Computed values

Within r2SCAN, RaBaSn₂O₆ in P6̄m2 is found to have a density-of-states mass of the electrons of 0.27 mₑ, an electron mass in the lightest direction of 0.26 mₑ, an electron mass in the heaviest direction of 0.31 mₑ, an electrons' distance to the next band at their edge of 0.94 eV, a density-of-states mass of the holes of 3.79 mₑ and a hole mass in the lightest direction of 3.18 mₑ.

Within r2SCAN, ZnNH in Pca2<sub>1</sub>, no. 29 is found to have a density-of-states mass of the electrons of 0.24 mₑ, an electron mass in the lightest direction of 0.16 mₑ, an electron mass in the heaviest direction of 0.57 mₑ, an electrons' distance to the next band at their edge of 2.55 eV, a density-of-states mass of the holes of 1.58 mₑ and a hole mass in the lightest direction of 0.25 mₑ.

Within r²SCAN+D4, Hg(SeCN)<sub>2</sub> in P2<sub>1</sub>/c, no. 14 is found to have a density-of-states mass of the electrons of 2.53 mₑ, an electrons' least distance to the next band, among the states near their edge of 0.00 eV, an electron mass in the lightest direction of 0.70 mₑ, an electron mass in the heaviest direction of 7.31 mₑ, an electrons' distance to the next band at their edge of 0.00 eV and a density-of-states mass of the holes of 2.90 mₑ.

Within r²SCAN+rVV10, Na4CuAuSb2 in Pnnm is found to have a density-of-states mass of the electrons of 0.46 mₑ, an electron mass in the lightest direction of 0.23 mₑ, an electron mass in the heaviest direction of 0.59 mₑ, an electrons' distance to the next band at their edge of 0.05 eV, a density-of-states mass of the holes of 0.64 mₑ and a hole mass in the lightest direction of 0.30 mₑ.